First-principles data

Within r2SCAN meta-GGA, MgZn₇O₈ (space group P3m1) is found to have a first moment of the normalized magnesium partial phonon density of states of 357 cm-1, a first moment of the normalized zinc partial phonon density of states of 185 cm-1 and a first moment of the normalized oxygen partial phonon density of states of 451 cm-1.
Within r²SCAN+U, Ca₃LaTi₄O₁₂ (space group Pm) is found to have a V/N of 11.5 Å³ per atom.
CuFe2InSe4 (space group I-42m) was studied in r2SCAN meta-GGA, where its average phonon frequency equals 147 cm-1, its Debye temperature θD from the average phonon frequency equals 282 K, its widest phononic band gap equals 9 cm-1, its zero-point energy equals 27.3 meV/atom and its specific heat at constant volume at 298 K equals 0.313 kJ/(kg K).
Within r2SCAN meta-GGA, Ba₂LaBiO₆ (space group R3̄) is found to have a highest longitudinal-optic (LO) polar mode frequency of 614 cm-1.
Sc₃S₂ (space group R3̄m) was studied in r2SCAN meta-GGA, where its heat of formation equals -1.69 eV per atom.
SrSc₃(BO₃)₄ (space group R32) was studied in r2SCAN meta-GGA, where its average self-force constant of Sr equals 92 N/m, its average self-force constant of Sc equals 179 N/m, its average self-force constant of B equals 557 N/m and its average self-force constant of O equals 297 N/m.
Within r²SCAN+U, Sr₃Cr(BO₃)₃ (space group R3̄) is found to have a first moment of the normalized strontium partial phonon density of states of 142 cm-1, a first moment of the normalized chromium partial phonon density of states of 315 cm-1, a first moment of the normalized boron partial phonon density of states of 893 cm-1 and a first moment of the normalized oxygen partial phonon density of states of 484 cm-1.
P-type carriers in brizziite (sodium antimonate) was studied in HSE06+SOC (remark: The holes are so heavy that they may hop rather than move in bands, which the calculation assumes), where its peak τ-scaled power factor σS²/τ at 300 K equals 13 ×10¹⁰ W/(m K² s), its peak τ-scaled power factor σS²/τ at 600 K equals 13 ×10¹⁰ W/(m K² s) and its peak τ-scaled power factor σS²/τ at 900 K equals 13 ×10¹⁰ W/(m K² s).
Within r²SCAN+U, SrV(AsO4)2 (space group C2/m) is found to have a heat of formation of -2.12 eV per atom.
Within r2SCAN meta-GGA, Ag2GaAlO4 (space group I-4) (at 300 K) is found to have a lattice thermal conductivity of 0.99 W/(m K), an isotopically pure lattice thermal conductivity of 0.99 W/(m K), a lattice thermal conductivity including grain-boundary scattering (100 nm grains) of 0.93 W/(m K), a thermal diffusivity of the lattice of 0.40 mm²/s, a volumetric heat capacity at constant volume of 2.46 MJ/(m³ K) and a heat-capacity-weighted anharmonic linewidth-to-frequency ratio in percent of 6.5.
Within r²SCAN+U and HSE06, Co₅GaS₈ (space group F4̄3m) is found to have a largest longitudinal piezoelectric stress constant of 0.21 C/m², a max. longitudinal piezo coefficient d of 1.6 pC/N, a largest shear piezoelectric strain coefficient of 2.8 pC/N, an abs(dh) of 0.0 pC/N, a maximum longitudinal piezoelectric voltage coefficient of 12.8 mV m/N and a highest thickness coupling coefficient k_t² of 0.2 %.
scheelite-type dysprosium vanadate (temp. 600 K) was studied in r2SCAN meta-GGA, where its a-axis phonon thermal conductivity κph equals 3.7 W/(m K), its lattice thermal conductivity along the b axis equals 3.7 W/(m K) and its phonon thermal conductivity parallel to c equals 3.2 W/(m K).
Cu₂CdSiSe₄ (space group I4̄2m) was studied in r2SCAN meta-GGA, where its 298 K rms displacement ⟨u_c²⟩^(1/2) of selenium atoms equals 0.102 angstrom and its u_rms of Se perpendicular to c at 298 K equals 0.102 angstrom.
N-type carriers in AgInSeS (space group I2₁2₁2₁) was studied in r²SCAN+SOC (remark: The undoped crystal's own electrons and holes change the coefficient by 10 μV/K or more up to 10¹⁸ per cm³ at 900 K, and the second set's often at heavier doping and lower temperature too. Those values hang on the gap, and on giving electrons and holes the same relaxation time. r2SCAN usually makes a gap too narrow. HSE06 gives these bands a gap of 1.23 eV), where its thermopower S with 1e+18 carriers/cm³ at 300 K equals -213 μV/K, its thermopower S with 1e+19 carriers/cm³ at 300 K equals -73 μV/K and its thermopower S with 1e+20 carriers/cm³ at 300 K equals -23 μV/K.
Within r2SCAN meta-GGA, Bi₃ScO₆ (space group P2₁/c) is found to have a clamped-ion dielectric permittivity ε(∞) of 6.23, a real part of the refractive index of 2.50, a double refraction of 0.036, a reflectivity below the band gap of 0.183, an αe of 22.2 Å³ per formula unit and a highest longitudinal-optic (LO) polar mode frequency of 596 cm-1.
Within r²SCAN+U, NbV₃O₈ (space group Cm) is found to have a first moment of the normalized niobium partial phonon density of states of 266 cm-1, a first moment of the normalized vanadium partial phonon density of states of 310 cm-1 and a first moment of the normalized oxygen partial phonon density of states of 438 cm-1.
MgFe(CO₃)₂ (space group P1̄) (temp. 600 K) was studied in r²SCAN+U, where its phonon thermal conductivity in the a direction inside one 100 nm grain equals 4.6 W/(m K), its lattice thermal conductivity along the b axis within a single 100 nm grain equals 4.4 W/(m K) and its intragrain lattice thermal conductivity along c for a grain size of 100 nm equals 3.9 W/(m K).
P-type carriers in magnesium pyrosulfate (space group P1̄) was studied in r²SCAN+SOC (remark: The holes are so heavy that they may hop rather than move in bands, which the calculation assumes), where its peak τ-scaled power factor σS²/τ at 300 K equals 4.0 ×10¹⁰ W/(m K² s), its peak τ-scaled power factor σS²/τ at 600 K equals 3.5 ×10¹⁰ W/(m K² s) and its peak τ-scaled power factor σS²/τ at 900 K equals 3.1 ×10¹⁰ W/(m K² s).
FeCrTeO₆ (space group P4₂nm) (temp. 600 K) was studied in r²SCAN+U, where its lattice thermal conductivity equals 11 W/(m K), its isotopically pure lattice thermal conductivity equals 11 W/(m K), its lattice thermal conductivity including grain-boundary scattering (100 nm grains) equals 7.1 W/(m K), its thermal diffusivity of the lattice equals 3.1 mm²/s, its volumetric heat capacity at constant volume equals 3.55 MJ/(m³ K) and its heat-capacity-weighted anharmonic linewidth-to-frequency ratio in percent equals 2.0.
MgMnTi₂O₆ (space group R3) was studied in r²SCAN+U and HSE06, where its largest longitudinal piezoelectric stress constant equals 0.23 C/m², its max. longitudinal piezo coefficient d equals 1.0 pC/N, its largest shear piezoelectric strain coefficient equals 1.4 pC/N, its abs(dh) equals 0.7 pC/N, its maximum longitudinal piezoelectric voltage coefficient equals 8.0 mV m/N and its highest thickness coupling coefficient k_t² equals 0.2 %.
Li₂CdSiO₄ (space group Pnma) (temp. 300 K) was studied in r2SCAN meta-GGA, where its lattice thermal conductivity equals 6.2 W/(m K), its isotopically pure lattice thermal conductivity equals 6.3 W/(m K), its lattice thermal conductivity including grain-boundary scattering (100 nm grains) equals 3.7 W/(m K), its thermal diffusivity of the lattice equals 2.4 mm²/s, its volumetric heat capacity at constant volume equals 2.61 MJ/(m³ K) and its heat-capacity-weighted anharmonic linewidth-to-frequency ratio in percent equals 1.8.
Sr3Fe2NbO9 (space group P-3m1) was studied in r²SCAN+U (remark: has imaginary modes; without LO-TO splitting), where its top zone-centre optical mode equals 835 cm-1.
P-type carriers in BaCaTe₄ (space group P4/nbm) was studied in HSE06+SOC, where its thermopower S with 1e+18 carriers/cm³ at 900 K equals 234 μV/K, its thermopower S with 1e+19 carriers/cm³ at 900 K equals 341 μV/K and its thermopower S with 1e+20 carriers/cm³ at 900 K equals 166 μV/K.
Zn₂SeS (space group P4̄m2) was studied in r2SCAN meta-GGA, where its temperature derivative of the valence band maximum energy at 300 K without thermal expansion equals 0.17 meV/K, its zero-point renormalization of the valence band maximum at fixed lattice parameters equals 42 meV and its valence band edge shift at 300 K (fixed lattice) equals 74 meV.